DFT results

CoPd5 (C2/m) by OFR2 -> near-Fermi-level density of states (DOS, window half-width ≈ 0.2 eV) 1.121 states/eV per atom, DOS spin polarization near EF -46.82 %, max. atomic spin moment ms 2.181 μ_B
tetragonal Au1 Bi2 Ni9 (P4/mmm, No. 123), on the lattice of Ni9AuSn2 by r²SCAN -> net spin moment 0.1 Bohr magnetons per atom
cubic Ir1 Pd1 Ti6 (Pm-3, No. 200) by rSCAN (remark: doubtful: it includes the strain energy of another functional's geometry) -> formation energy -0.5 eV atom⁻¹
trigonal Hf1 Se6 Sn1 Ta1 (P3m1, No. 156) by r²SCAN+D3(BJ) -> cell length a 3.691 angstrom, c-axis length 18.65 angstrom, density 7.184 g/cm³, ⟨dNN⟩ 2.653 angstrom